DFT results

Compound & Space group & Theory & Remark & Energy relative to the composition-weighted average of Pb4SSe2Te and Sn4SSe2Te in their Pmm2 forms [meV/atom] \\
\hline
Sn2Pb2SSe2Te & Pmm2 & ωB97X & doubtful: it includes the strain energy of another functional's geometry & -16.71 \\